Sc2SnTe (C2/m); PET-OMAD-S (machine-learned potential); highest zone-center phonon frequency of the computed cell: 232.7 cm^-1
B₃P₂N (Cmcm); r²SCAN+rVV10; highest zone-center phonon frequency of the computed cell: 1227 cm^-1
La2Ga2O2Se3S (Pmc21); r²SCAN; highest zone-center phonon frequency of the computed cell: 676.3 cm^-1; ΔE_mix vs. Pbcm LaGaOS₂ and Pbcm LaGaOSe₂: 6.281 meV atom⁻¹
ordered Sn₀.₄Ge₀.₆ (C2/m); GFN1-xTB (tight binding); highest zone-center phonon frequency of the computed cell: 255.8 cm^-1
Ag2Al2SeS3 (C2); r²SCAN; highest zone-center phonon frequency of the computed cell: 437.4 cm^-1; ΔE_mix vs. I4̄2d AgAlSe₂ and I4̄2d AgAlS₂: 3.283 meV atom⁻¹
half-Heusler MgCuSb; GGA-PBEsol; highest zone-center phonon frequency of the computed cell: 235.8 cm^-1
AlCsC₂S₅O (P1); r²SCAN; highest zone-center phonon frequency of the computed cell: 1329 cm^-1; ΔE_mix vs. R3̄ CsAlC₂O₆ and R3̄ CsAlC₂S₆: 38.98 meV atom⁻¹
ordered In₀.₂₅Al₀.₅Ga₀.₂₅P₀.₇₅As₀.₂₅ (Amm2); r²SCAN; highest zone-center phonon frequency of the computed cell: 432.0 cm^-1; ΔE_mix vs. Amm2 InGa₃P₃As and Amm2 InAl₃P₃As: -1.565 meV atom⁻¹
HfCl2I2 (P2/c); r²SCAN+D3(BJ); highest zone-center phonon frequency of the computed cell: 297.4 cm^-1
Cd₂MgSeTe₂ (Imm2); r²SCAN; highest zone-center phonon frequency of the computed cell: 265.5 cm^-1
LiNbOsSn (F-43m); GGA-PBEsol; highest zone-center phonon frequency of the computed cell: 417.2 cm^-1
Cu₂PbO₃ (P2/m); GGA-PBEsol; highest zone-center phonon frequency of the computed cell: 581.9 cm^-1